Simulation summary

[r2SCAN on HSE06 geometries] zinc-blende GaAs, Pd at the Ga position (Pd_Ga), charge -1, spin 1, about C3v symmetry, nucleus: As with 3 Ga at 2.42 to 2.45 Å and 1 Pd at 2.44 Å, 2.44 Å from the atom with the most spin, mean of 3 alike (remark: the ground state is unsure; sensitive to the k-mesh; the isotropic part lacks core polarization; in a test radical the isotropic part was over 25% off the all-electron value): A_iso(⁷⁵As) = 141 MHz, ⁷⁵As anisotropic hyperfine constant b (A∥ = a + 2b) = 32.0 MHz